Calculated properties

| Compound | System | Theory | Remark | Quadrupole coupling C_Q of ⁷¹Ga [MHz] |
|---|---|---|---|---|
| InGaZnO4 in a low-density amorphous state at 5.53 g/cm³ | Ga atom (bonded to 4 O; 2.74 Å from the defect) at interstitial H (charge -1; as a hydroxyl; nearest metals Ga at 2.4 Å, In at 2.6 Å, In at 2.7 Å, Ga at 2.7 Å and Ga at 2.9 Å) | HSE06 on r²SCAN geometries | such values missed their lab check; a learned potential made the glass; metals trap two of the electrons, and in HSE06 such forms are almost never as stable as charge +1; the sign means little, as η is near 1 | 13.4 |